{"compound": "PbBr2", "space_group": "Pnma", "system": "on the lattice of PbCl2", "method": "DFT (LDA)", "calculated smallest direct gap [eV]": 2.969}
{"compound": "Sc2Se2O6ClF", "space_group": "Pm", "method": "DFT-r2SCAN", "lattice constant a [Å]": 4.927, "lattice parameter b [Å]": 6.613, "unit-cell parameter c [Å]": 6.216, "crystallographic density D_x [g cm⁻³]": 3.294, "mean nearest-neighbor separation [Å]": 1.827, "conventional unit cell angle β [deg]": 97.51}
{"compound": "orthorhombic Ti₂TaNbC₄", "space_group": "Pmmm, #47", "method": "r2SCAN+SOC", "average DOS within approximately ±0.2 eV of the Fermi level [states/eV per atom]": 0.289}
{"compound": "monoclinic Rb₄HCl₂Br", "space_group": "P2/m, #10", "system": "+0.5% uniaxial strain along [100]", "method": "DFT-PBEsol", "lowest zone-centre optic mode frequency (negative when imaginary) [cm-1]": 35.96}
{"compound": "tetragonal TaW₂Mo₅", "space_group": "I4/mmm, #139", "method": "DFT-PBEsol", "remark": "without LO-TO splitting", "top zone-centre optical mode [cm-1]": 271}
{"compound": "cubic TiRu₃", "space_group": "Pm3̄m, #221", "method": "DFT-PBEsol", "average volume per atom [Å³/atom]": 13.8}
{"compound": "rhombohedral Cd₂Sc₃InO₈", "space_group": "R3̄m, #166", "system": "-3.6% biaxial strain in the (0001) plane, other dimensions held", "method": "DFT-r2SCAN", "static dielectric constant κ": 11.9}
{"compound": "SrCdIn2Ge", "space_group": "I4mm", "method": "SevenNet-l3i5 (machine-learned potential)", "remark": "doubtful: it relaxed to a cell whose proportions differ from the given one's by over 8%", "elastic constant C44 [GPa]": 4.13, "isotropic Poisson ratio (VRH)": 0.418, "longitudinal wave velocity of the polycrystalline aggregate [km/s]": 2.606, "transverse wave speed c_T in a polycrystalline solid [km/s]": 0.979, "Θ_D (elastic) [K]": 109.7}
{"compound": "rhombohedral AlSe (aluminium monoselenide)", "space_group": "R3̄m, #166", "method": "PBEsol+D3", "average volume per atom [Å³/atom]": 24.1}
{"compound": "cubic Cu₃In", "space_group": "Pm3̄m, #221", "system": "on the lattice of Ag3In", "method": "HSEsol", "calculated electronic band gap [eV]": 0.00}
{"compound": "Ba2V2Se2OF2", "space_group": "I4/mmm", "system": "+0.75% uniaxial strain along [100]", "method": "SevenNet-0 (machine-learned potential)", "remark": "not the ground state; without LO-TO splitting", "top zone-centre optical mode [cm-1]": 232}
{"compound": "orthorhombic GeTi₃C₃Sn", "space_group": "Amm2, #38", "method": "HISS", "average DOS within approximately ±0.2 eV of the Fermi level [states/eV per atom]": 0.270}